InGaZnO4 in a low-density amorphous state at 4.75 g/cm³, O atom (neighbours Ga at 1.99 Å (which has 5 O), In at 2.01 Å (4 O), Zn at 2.02 Å (4 O); 2.78 Å from the defect) at interstitial H (charge -1; as H on metal; nearest metals Zn at 1.6 Å, In at 2.5 Å, Zn at 2.7 Å, Zn at 3.0 Å and In at 3.1 Å) by r2SCAN (remark: not checked against measurements; a learned potential made the glass; usually not the lowest form at this charge; includes a lasting rearrangement of the glass; without the cell's charged background, about 0.2 eV higher per unit of positive charge; with the core hole its sign may differ) => initial-state O 1s binding-energy shift (relative to its element's mean in the defect-free film) -0.71 eV, initial-state O 1s binding-energy shift (relative to the same atom without the defect) -0.72 eV